Within HSE06 on r2SCAN geometries, an O atom (bonded to 2 In and 1 Zn; 3.46 Å from the defect) at an O vacancy holding two H (charge +2; as one H on metal and a hydroxyl; the missing O was bonded to 3 In and 1 Zn; nearest metals Zn at 1.7 Å, In at 2.0 Å, In at 2.6 Å, In at 3.0 Å and In at 3.6 Å) in a-InZnO (In:Zn = 1:3) (remark: such values missed their lab check; a learned potential made the glass) is found to have an electric quadrupole coupling constant C_Q of the O-17 nucleus of 4.91 MHz.
Within LAK on r2SCAN geometries, an O atom (bonded to 2 In, 1 Ga and 1 Zn at 1.88 to 2.22 Å) in In-Ga-Zn oxide (amorphous, 1:1:2 metal atomic ratio) (defect-free, quenched sample 7) (remark: such values missed their lab check; a learned potential made the glass) is found to have an electric quadrupole coupling constant C_Q of the O-17 nucleus of -1.91 MHz.